Computed values

r²SCAN+rVV10 predicts that the etch step *RuCl2 + *Cl → RuCl3(g) (the Ru is an adatom, and takes Cl from the terrace) on Ru(0001) with 1.0×10¹⁴ Cl/cm² on its terrace (1.01 nm² cell) (remark: the saddle covers only part of the step; the saddle may be that of another motion) has a ZPE correction to the activation energy of -0.03 eV.

r2SCAN meta-GGA gives an O atom (bonded to 2 Ga and 1 Zn; 2.95 Å from the defect) at an O vacancy (charge +2; the missing O was bonded to 3 In and 1 Ga; nearest metals Ga at 2.1 Å, In at 2.4 Å, In at 2.4 Å, In at 2.6 Å and In at 3.1 Å) in InGaZnO4 (amorphous, low density, 5.53 g/cm³) (remark: such values missed their lab check; a learned potential made the glass) a ¹⁷O C_Q of 4.77 MHz and an asymmetry parameter of the nuclear quadrupole interaction of 0.39.

HSE06-D3//r²SCAN+rVV10 predicts that HCl adsorbed on diamond(100)-(2×1) with one H on each dimer atom (coverage 0.99 per nm², intact) (remark: not checked against measurements) has an adsorption energy, negative when adsorption is favourable of -0.17 eV.

B2GP-PLYP-D3(BJ)//ωB97X-D3(BJ) predicts that dissociative electron capture by gaseous CFI3 to give CI3⁻ and atomic fluorine (remark: not checked against measurements) has a thermodynamic threshold energy at 0 K of 1.74 eV.

GGA-PBEsol predicts that Ge-alloyed polar Pca2₁ Hf0.5Zr0.5O2 with Ge on 6.25% of cation sites ((001) film at -2% biaxial strain, one quasi-random Hf15Zr15Ge2O64 cell, uniform polarization reversal with the polar and spacer layers swapping roles) (remark: the same calculation in r2SCAN+rVV10 missed its lab check; real films switch at far lower fields) has a homogeneous-switching coercive field from the path's steepest slope, forward of 11.3 MV/cm and an intrinsic coercive field from max. dE/dP along the path, backward switching of 10.6 MV/cm.

r2SCAN meta-GGA predicts that cleavage along a (111) plane doped with Te at Cu sites in Cu (space group Fm-3m, cubic) (4.52 Te per nm² or 1 per 4 primitive cells of the plane, neutral cell, cut between atomic planes 2.06 Å apart, with Te on the relaxed surface after cleaving) has a work function Φ (of the face with Te) of 4.6 eV.

GGA-PBEsol predicts that Ir2 cluster on Rh(111) (lowest flat-lying form) has a shortest Ir-Ir internuclear distance in the cluster of 2.39 Å, a shortest interatomic distance to Rh in the surface of 2.42 Å, a cluster charge by Bader (QTAIM) partitioning of -0.16 e, a sum of the Hirshfeld spin moments of the cluster atoms of 0.0 μB and a metal–support adhesion energy of the whole cluster, with the free cluster held in its adsorbed shape (positive if bound) of 7.90 eV.

RPBE//rev-vdW-DF2 predicts that cyclo[C(CH2CH3)CH2CH2CH2CH]* ⟶ cyclo[C(CH2CH3)CH2CH2CHCH]* + H* on CoSi2(111) with Si termination (remark: not checked against measurements) has an energy change of the surface reaction, each species adsorbed on its own of 0.03 eV.

B2GP-PLYP-D3(BJ)//ωB97X-D3(BJ) gives the gas-phase dissociative ionization e⁻ + GeMe3 → GeMe2⁺ + CH3 + 2 e⁻ (remark: not checked against measurements) a thermodynamic threshold energy at 0 K of 9.85 eV.

r²SCAN+rVV10//rev-vdW-DF2 gives Ta(CH3CH(CH2)CH3)Br4 adsorbed on Al-terminated Al3Ta(110) (remark: the same calculation in rev-vdW-DF2 missed its lab check) a formation energy relative to Ta(s), HBr(g), CH4(g) and H2(g) of -2.68 eV.

r²SCAN+rVV10 gives MoO2Cl2 adsorbed on the Ir(111)(2×2)-O surface with O in fcc hollows at 1/4 ML (coverage 0.98 per nm², intact) (remark: a bond of the surface opens) a q_ads (Bader, net) of -0.06 e and a ΔΦ of 0.28 eV.

transition-state theory on optB88-vdW//r²SCAN+rVV10 predicts that the reaction OH* + phenol → OPh* + H2O on a-SiO2 (4.1 OH/nm²) (1.45 nm² cell, gas at 10 Pa) (remark: r2SCAN+rVV10 missed its lab check on sticking probabilities; one patch of a glass that a learned potential made; the adsorbed and transition states count from slightly different forms of the surface; the slab has a lower form) has an Arrhenius activation energy of the surface reaction starting from the adsorbed state at 250 °C of 1.41 eV and a log10(k/s⁻¹) from the adsorbed state at 250 °C of -0.4.

HSE06 hybrid DFT gives a B interstitial defect in m-HfO2 (charge +2, spin 1/2, about C1 symmetry, nucleus: B with 3 O at 1.44 to 1.48 Å and 3 Hf at 2.60 to 2.71 Å, part of the defect and with the most spin) (remark: this charge is never the stable one; in a test radical the isotropic part was over 25% off the all-electron value) an isotropic component of the boron-11 hyperfine interaction of 289 MHz and an A_dip(¹¹B) (A∥ = A_iso + 2A_dip) of 29.8 MHz.

r2SCAN meta-GGA predicts that interstitial Si in 4H-SiC (space group P63mc) (4H polytype, charge -2, on the Si site with 4 C at 1.88 to 1.89 Å) (remark: leaves out electrons in basins with no nucleus) has a mean QTAIM charge q(Si) of 2 atoms 1.0 Å from the centre of the defect of 1.52 e, a Q_C (Bader, single atom at r = 2.1 Å from the defect centre) of -2.80 e, a Q_C (Bader, single atom at r = 2.2 Å from the defect centre) of -2.77 e, a mean QTAIM charge q(C) of 2 atoms 2.3 Å from the centre of the defect of -2.84 e, a mean QTAIM charge q(Si) of 2 atoms 2.7 Å from the centre of the defect of 2.58 e and a mean QTAIM charge q(Si) of 2 atoms 3.1 Å from the centre of the defect of 2.74 e.

PBEsol + Boltzmann transport with a constant relaxation time predicts that LuNiAl2 (space group Cmcm) (r2SCAN structure, axes a < c < b) (remark: the same calculation in r2SCAN missed its lab check on Hall coefficients for a constant mean free path; a component's sign depends on the scattering that is assumed; so anisotropic that a polycrystal's value can lie far from the mean) has a weak-field ordinary Hall coefficient at 295 K with the magnetic field along the a axis of -0.167 ×10⁻¹⁰ m³/C, an ordinary Hall effect (OHE) coefficient in a weak b-axis magnetic field at 295 K (negative for electrons) of 1.49 ×10⁻¹⁰ m³/C, an ordinary part of the weak-field Hall coefficient at 295 K for H//c (R_H < 0 if electron-like) of 3.30 ×10⁻¹⁰ m³/C and a direction-averaged initial slope dρ_H/dB of the ordinary Hall resistivity at 295 K (negative if electron-like) of 1.54 ×10⁻¹⁰ m³/C.

optB88-vdW//rev-vdW-DF2 gives the reaction BO* → B* + O* on Al-terminated RuAl(100) (remark: not checked against measurements) an energy change of the surface reaction, each species adsorbed on its own of 1.36 eV.